[rev-vdW-DF2] RuCp adsorbed on Ru(10-15): d_min(Ru_ads-Ru_surf) = 2.50 Å, closest C(ads)–Ru(surf) contact = 2.23 Å, r(Ru–C) within the adsorbate = 2.11 Å, longest C-C bond length in the adsorbate = 1.47 Å